Simulation summary

According to r2SCAN meta-GGA, an O atom (bonded to 1 Ga and 2 Zn; 3.51 Å from the defect) at an O vacancy (charge +2; the missing O was bonded to 2 In and 1 Zn; nearest metals Zn at 2.8 Å, In at 2.9 Å, Zn at 3.2 Å, In at 3.3 Å and Ga at 3.6 Å) in InGaZnO4 (amorphous, low density, 5.53 g/cm³) (remark: such values missed their lab check; a learned potential made the glass) has a ¹⁷O quadrupolar coupling constant C_Q of 5.41 MHz and an EFG tensor asymmetry of 0.28.